Simulation summary

Task: estimate the DFT-LDA result for B<sub>2</sub>SbAs (P-4m2) (remark: doubtful: it includes the strain energy of another functional's geometry).
Answer: energy of mixing from BAs and BSb in the F-43m structure 61.98 meV/atom